DFT results

Formula & Case & Method & Remark & Aluminum 2p3/2 core-electron binding energy shift (ΔCEBE) from the same level in the substrate [eV] \\
\hline
bare α-Al2O3 (0001) substrate & surface Al atom (bonded to 3 O, and to N of the adsorbate; 0.6 Å above the adsorbate-free surface's top heavy atom; one of 2 alike) beside reacted SiMe2(NMe2)2 (split into C4H12NSi (on Al and O) and C2H6N (on Al)), coverage 0.73 per nm² & PBEsol ΔSCF on r²SCAN+rVV10 geometries & its lab check passed, but had no case like this; other products may be lower & -0.67 \\